Simulation summary

Q: What does HSE give for the (11-20) surface of In3Al2P3Sb2 (space group R3m) (8.4 Å film)?
A: The calculated minimum direct energy gap is 1.882 eV.

Q: What does HSE give for Cd on the In site (site 5 of 5) in As5 Ga1 In5 N1 (space group P1, #1) (on 1 of 10 sublattice sites)?
A: The calculated occupied-unoccupied gap is 0.000 eV.

Task: estimate the HSE result for a neutral In monovacancy (site 4 of 5) in Ga1 In5 P6 (space group Cm, #8) (periodic cell with 36 atoms) (remark: doubtful: the moment doesn't fit the electron count, so bands are partly filled on this k-mesh).
Answer: calculated widest gap in the density of states around EF 0.586 eV, calculated occupied-unoccupied gap 0.000 eV, cell spin magnetic moment 1.752 Bohr magnetons and largest local magnetic moment (spin contribution) 0.473 Bohr magnetons

Task: estimate the GGA-PBEsol result for Al1 Pt5 (space group Cmmm, #65).
Answer: formation energy per atom -0.5 eV per atom